DFT results

Ag2 La4 O1(001) slab (No. 139), 15.1 Å film
functional: HSEsol
remark: doubtful: it includes the strain energy of another functional's geometry
E$_{surf}$: 0.73 J m-2

Cd1 Mg1 Te5 Zn3(11$\bar{2}$0) slab (No. 160), 4.4 Å film
functional: PBEsol
E$_{surf}$: 0.26 J m-2